formula	symmetry	system	method	remark	result
CoTa5	C2/m, monoclinic	-	MACE-MPA-0 (machine-learned potential)	-	formation energy -0.02 eV/atom
Ti8In	I4/mmm	(001) surface, 7.8 Å film	r2SCAN+rVV10	-	surface energy per unit area 2.02 J/m²
HfTe3Se	Ama2, orthorhombic	-	LDA	doubtful: it includes the strain energy of another functional's geometry	enthalpy of mixing ΔH_mix from the P4/mcc end members HfTe4 and HfSe4 3.650 meV atom⁻¹
AlInSrGe2	P3m1, trigonal	(11-20) surface, 4.4 Å film	PBEsol+D3	doubtful: it includes the strain energy of another functional's geometry	surface energy per unit area 0.86 J/m²
CuMoTiZr	F-43m, cubic	chromium dopant on a titanium site (CrTi), 1 in 8	r2SCAN	-	cell length a 6.396 Å; ⟨d⟩ from the doped site to its 8 NNs 2.762 Å; ΔV/V (per-atom volumes) -0.407 %
SnSi11	C222, orthorhombic	neutral interstitial fluorine atom (F_i), 24-atom cell, Sn-rich	LDA	doubtful: it includes the strain energy of another functional's geometry	defect formation energy -2.28 eV
ordered AgAl0.25In0.25Ga0.5S2	C2/m, monoclinic	-	r2SCAN	-	formation energy -0.58 eV/atom
Hf6RuAl2	P-62m	neutral Ru-on-Al antisite, 27-atom cell	MS-PBEl	-	average DOS within approximately ±0.4 eV of the Fermi level 0.968 states/eV per atom